Computed values

DFT-r2SCAN run on TiNiAl2 (P4/mmm) finished: absolute value of eQV_zz/h at the nickel nucleus = 1.24 MHz, max. NQR freq. (Ni) = 0.621 MHz, principal component of the electric field gradient at the aluminum site = 1.78 ×10²¹ V/m², asymmetry parameter of the electric field gradient at Al = 0.10, absolute value of eQV_zz/h at the aluminum nucleus = 6.31 MHz, max. NQR freq. (Al) = 1.89 MHz
r²SCAN+rVV10 run on Ba2ErCl7 (P21/c) finished: shear modulus μ = 16.5 GPa, Young's modulus E = 43.1 GPa, lateral contraction ratio ν = 0.31, ρ_calc = 4.20 g/cc, bulk modulus (K) = 36.6 GPa, universal elastic anisotropy index = 0.16
r²SCAN+SOC run on K2BeSiSe4 (Fddd) finished: VB spin splitting = 0.00 meV, coefficient α of the SOC-induced valence-band spin splitting = 0.00 eV Å, spin-splitting energy ΔE (CB) = 0.00 meV, spin-splitting coefficient α_CB = 0.00 eV Å
DFT-HSE06 run on O6PtRbW (No. 74) finished: calculated band gap E_g = 0.1 eV